Q³ α-cristobalite SiO$_{2}$(101) surface (4.9 SiOH nm⁻²), band of the bend of OH bonded to Si (mixed with the Si-O stretch of OH bonded to Si; motion of the slab's own bonds; the lower in wavenumber of 2 such; 2 modes per cell) at the reacting site before the step O-Hf(C5H5)(OH)2* + H2O → O-Hf(OH)3* + CpH (earlier: HfCp(NMe2)3 binds at O-H and loses NMe2 as HNMe2, then H2O replaces the grafted group's NMe2 with OH, releasing HNMe2 (twice)), computational cell 1.6 nm² in area by GGA-PBEsol (remark: not checked against measurements) -> I$_{IR}$ per cell (E ⊥ surface) 97 km/mol